Computed values

compound; case; functional; remark; Hirshfeld moment of Cd [μB]; net spin moment [μB]
Cd (single atom) / free-standing pristine 1L 1T-TiS2; at its adsorption site; r2SCAN+rVV10; the spin state depends on the k-mesh; 0.58; 0.95